DFT results

Within ωB97X-D3(BJ), the gas-phase reaction Hf(CH3O)3Cp + cyclo[OSiH2OSiH2OSiH2] → Hf(OSiH2OSiH2OSiH2(cyclo[CHCHCHCHCH]))(CH3O)3 (second reactant: a molecular model of a siloxane ring of three Si; surface modeled: silica) (remark: the new group bends back onto the metal, which a surface may not allow) is found to have a r_Hf–C (broken bond, product geometry) of 4.40 angstrom, a Mayer bond order (MBO) of the cleaved Hf–C bond in the product of 0.00, a Hf–O internuclear separation for the product's new bond of 2.00 angstrom, a Mayer bond order of the new Hf-O bond in the product of 0.84, a Si–C internuclear separation for the product's new bond of 1.89 angstrom and a Mayer bond order of the new Si-C bond in the product of 0.94.
Within rev-vdW-DF2, SiCl(CH3)2* on Ru(0001) is found to have a nearest-neighbour Si_ads–Ru_surf distance of 2.38 angstrom, a nearest-neighbour Cl_ads–Ru_surf distance of 2.47 angstrom, an internal C-Si bond length of the adsorbate of 1.89 angstrom and an internal Si-Cl bond length of the adsorbate of 2.27 angstrom.
the reaction BH3* → BH2* + H* on Cu(111) was studied in harmonic transition-state theory on optB88-vdW//rev-vdW-DF2 (remark: the same calculation in rev-vdW-DF2 missed its lab check on barriers), where its lg(k_fwd/s⁻¹) at 200 °C equals 6.9, its lg(k_fwd/s⁻¹) at 300 °C equals 8.0, its lg(k_fwd/s⁻¹) at 400 °C equals 8.8, its log10 of the reverse rate constant in s⁻¹ at 300 °C, per site at unit coverages equals 11.4 and its log10 of the reaction probability per gas-surface collision at 300 °C equals 0.0.
Within B2GP-PLYP-D3(BJ)//ωB97X-D3(BJ), the gas-phase dissociation PCl2(NHMe) → PCl2 + NHMe (remark: not checked against measurements) is found to have a ΔE_diss(0 K) of 3.28 eV.
Within one-shot HSE06 on r²SCAN+rVV10 orbitals and geometries, a substrate-free ZrO2 film 6 cation layers thick, cut parallel to the (101) plane of the tetragonal P42/nmc crystal (indexed on a 3.6 × 3.6 × 5.2 Å cell, bare, doped with 1 Al for Zr and 1 interstitial H per 45 Å² cell, dopants in the second cation layer) (remark: not checked against measurements; the k-mesh can miss a band edge) is found to have an E_vac − E_VBM at the surface closest to the dopants of 7.64 eV, an IE (face away from the dopants) of 7.90 eV, a dopant-side electron affinity of 2.23 eV, an electron affinity (E_vac − EC), far face of 2.49 eV and a calculated energy band gap (counting any surface states) of 5.41 eV.
the aqueous cleavage of the Si-N bond of Si(OH)2-NH in the ring Si(OH)2NH(SiH2NH)2 (a cluster model of silicon nitride) by H3PO4 (3 further explicit waters, etchant at 1 mol/L, associative path) was studied in LC-ωPBE-D3(BJ)/SMD//B3LYP-D4 (remark: this method missed its lab check), where its Gibbs free energy of TS3 (Si-N bond cleavage) relative to the separated reactants at 25 °C equals 21.1 kJ mol⁻¹ and its ΔG(separated reactants → product complex) at 25 °C equals -47.8 kJ mol⁻¹.
Within r²SCAN ΔSCF, an O atom (neighbours Ga at 1.86 Å (which has 4 O), Ga at 1.90 Å (4 O), Ga at 2.00 Å (5 O)) in InGaZnO4 (amorphous) (defect-free, quenched sample 4) (remark: not checked against measurements; a learned potential made the glass) is found to have an O 1s XPS binding energy shift vs. the mean over O atoms in the defect-free film of 0.59 eV.
Within harmonic transition-state theory on RPBE//rev-vdW-DF2, dissociation of adsorbed Si2Cl6 into 2 adsorbed SiCl3 on the Si-terminated Mo3Si(110) surface (remark: only an estimate, as no saddle converged; the reactant is unbound in this method, so this means little) is found to have a lg(k_fwd/s⁻¹) at 200 °C of 6.2, a lg(k_fwd/s⁻¹) at 300 °C of 7.4 and a lg(k_fwd/s⁻¹) at 400 °C of 8.3.